PBE run on tetragonal SnP(100), 11.6 Å film (remark: doubtful) finished: average DOS within approximately ±0.2 eV of the Fermi level = 0.301 states/eV per atom
r2SCAN run on WGeSn(100) in C2/m, #12, 17.3 Å film finished: average DOS within approximately ±0.2 eV of the Fermi level = 0.490 states/eV per atom
PBEsol run on Ti3Pb in P63/mmc, (0001) surface, 9.5 Å film finished: average DOS within approximately ±0.2 eV of the Fermi level = 1.552 states/eV per atom
PBEsol run on Hf2ZrC3(001) in Immm, #71, 9.8 Å film finished: average DOS within approximately ±0.2 eV of the Fermi level = 0.331 states/eV per atom